PET-OMat-S (machine-learned potential) run on NbMoS3Se [Cm], P substituting for Se (next to 3 Mo), 1 in 6 (remark: doubtful: it includes the strain energy of another functional's geometry) finished: substitutional energy = 1.26 eV